Simulation summary

At the r2SCAN+rVV10 level, GaCl3 adsorbed on amorphous HfO2 with 6.7 OH per nm² (coverage 0.84 per nm², intact) (remark: not checked against measurements; one small patch, and a learned potential made the glass; counts from the monomer, though the vapour can be largely dimers; a bond of the surface opens) shows an E_ads (negative for stable adsorption) of -2.39 eV.
At the optB88-vdW//rev-vdW-DF2 level, AlH(CH3)2 on Al-terminated Al3Ta(110) (remark: the same calculation in rev-vdW-DF2 missed its lab check) shows an adsorption energy (negative values indicate binding) of -1.65 eV and a reaction energy of formation from solid aluminum, gaseous CH4 and gaseous H2 of -0.04 eV.
At the RPBE-D3//r2SCAN+rVV10 level, graphene-adsorbed MoO2Cl2 (free-standing sheet, no substrate) (adsorbed without dissociation, 0.77/nm²) (remark: not checked against measurements) shows an E_ads (negative for stable adsorption) of -0.40 eV.
According to RPBE-D3//r2SCAN+rVV10, trisilylamine adsorbed on bare Si(100), with buckled dimers (p(2×2)) (adsorbed without dissociation, 0.85/nm²) (remark: the same calculation in r2SCAN+rVV10 missed its lab check; at best metastable, as a reacted form is lower in r2SCAN+rVV10) has an E_ads (negative for stable adsorption) of -0.75 eV.